Computed values

With r2SCAN+U and HSE06, we obtain for Sr2Ti6O13 [C2/m] a frequency of the most intense IR-active phonon of 603 1/cm, an I_IR of the strongest band of 5245 km/mol, a total infrared intensity of 33629 km/mol and an ω_LO,max of 920 1/cm. Calculations on hexagonal BaSrAs₂ [P6̄2m, #189] with r2SCAN+rVV10 and r2SCAN yield a frequency of the most intense IR-active phonon of 112 1/cm, an I_IR of the strongest band of 209 km/mol, a total infrared intensity of 626 km/mol and an ω_LO,max of 183 1/cm. With r²SCAN, we obtain for Ba(NO3)Cl [Pnma] a frequency of the most intense IR-active phonon of 1338 1/cm, an I_IR of the strongest band of 1045 km/mol, a total infrared intensity of 2518 km/mol and an ω_LO,max of 1467 1/cm. Calculations on rhombohedral SrPdF₆ [R3̄, #148] with r²SCAN yield a frequency of the most intense IR-active phonon of 578 1/cm, an I_IR of the strongest band of 820 km/mol, a total infrared intensity of 1694 km/mol and an ω_LO,max of 653 1/cm. Calculations on monoclinic MnGa₂F₆ [C2/c, #15] with r2SCAN+U and HSE06 yield a frequency of the most intense IR-active phonon of 510 1/cm, an I_IR of the strongest band of 473 km/mol, a total infrared intensity of 2247 km/mol and an ω_LO,max of 634 1/cm. Calculations on PtP2S6 [C2] with r2SCAN+rVV10 and r2SCAN yield a frequency of the most intense IR-active phonon of 584 1/cm, an I_IR of the strongest band of 431 km/mol, a total infrared intensity of 1866 km/mol and an ω_LO,max of 601 1/cm. Calculations on orthorhombic BaZnCl₄ [Pbcn, #60] with r2SCAN+rVV10 and r2SCAN yield a frequency of the most intense IR-active phonon of 177 1/cm, an I_IR of the strongest band of 140 km/mol, a total infrared intensity of 839 km/mol and an ω_LO,max of 319 1/cm. With r2SCAN+U and HSE06, we obtain for MgMnTi2O6 [R3] a frequency of the most intense IR-active phonon of 528 1/cm, an I_IR of the strongest band of 2638 km/mol, a total infrared intensity of 11582 km/mol and an ω_LO,max of 791 1/cm.